Calculated properties

crystal; space group; case; method; remark; result
tetragonal Ti2N; P42/mnm; anti-rutile-type structure, in tension along [100], other stresses relaxed; RPBE; the same calculation in r2SCAN missed its lab check; ideal tensile strength (first peak of the true stress) 25.5 GPa
cubic ZrN; Fm-3m; relaxed [111] tensile loading at a fixed hydrostatic pressure of 4 GPa, with the pressurized crystal as the stress and strain reference; RPBE; "not checked against measurements; in r2SCAN an instability sets in before the peak"; "ideal tensile strength (first peak of the true stress) 88.1 GPa; engineering tensile strain at the peak stress 42.5 %"
Mo; Im-3m; ordered alloy formed by replacing 1 out of every 16 Mo atoms with As, Mo15As (Pm-3m), neutral cell, [100] uniaxial tension with lateral and shear stresses relaxed; r2SCAN; "not checked against measurements; earlier instabilities weren't tested"; "ideal tensile strength (first peak of the true stress) 24.9 GPa; engineering tensile strain at the peak stress 13.4 %; change in the ideal tensile strength from the pure host's -21.2 %"
cubic ZrC; Fm-3m; [111] tensile deformation with full transverse and shear relaxation; RPBE; "the same calculation in r2SCAN missed its lab check; in r2SCAN an instability sets in before the peak"; ideal tensile strength (first peak of the true stress) 71.7 GPa
tetragonal TiO2; I41/amd; anatase, uniaxial-stress tensile loading along [001]; RPBE; "the same calculation in r2SCAN missed its lab check; in r2SCAN an instability sets in before the peak"; ideal tensile strength (first peak of the true stress) 13.5 GPa
Mo3Si; Pm-3n; Cr3Si-type structure, in tension along [100], other stresses relaxed; PBEsol; "the same calculation in r2SCAN missed its lab check; in r2SCAN an instability sets in before the peak"; ideal tensile strength (first peak of the true stress) 41.1 GPa